Task: estimate the r2SCAN+rVV10 result for the band of the symmetric C-H stretch of CH3 bonded to O (8 modes per cell) on OCH3-terminated α-cristobalite SiO2(101) (4.9 OCH3/nm²) (A_cell = 1.6 nm²) (remark: such values missed their lab check in r2SCAN+rVV10).
Answer: harmonic wavenumber (intensity-weighted mean) 3001 cm-1, anharmonic wavenumber (Morse estimate) 2872 cm-1 and harmonic wavenumber with D in place of H 2150 cm-1

Q: What does PBEsol at r2SCAN's lattice give for N replacing O neighboring H at an interstitial site in HfO2 (hafnium oxide) (Pca21) (charge -2, at a 4-fold site of O, C1 symmetry, local vibrational mode: the highest of 3)?
A: The harmonic wavenumber is 1493 cm-1.

Task: estimate the PBEsol result for the band of the rock of CH3 bonded to O (2 modes per cell) at the reacting site after the step N-H* + Hf(MeCp)2Me(OMe) → N-Hf(MeCp)2(OMe)* + CH4 on (0001) surface of β-Si3N4 bearing 6.0 NH2 and 6.0 NH per square nanometer (A_cell = 1.5 nm²) (remark: such values missed their lab check in r2SCAN+rVV10; the product may have lower forms).
Answer: harmonic wavenumber (intensity-weighted mean) 1127 cm-1

Q: What does RPBE at r2SCAN's lattice give for C on Si's site next to interstitial Cl in diamond cubic Si (Fd-3m) (charge -1, Cs but nearly C3v symmetry, local vibrational mode: the 3rd highest of 3, mainly a stretch of Si-Cl)?
A: The harmonic wavenumber (64-site cell, one k-point) is 527 cm-1.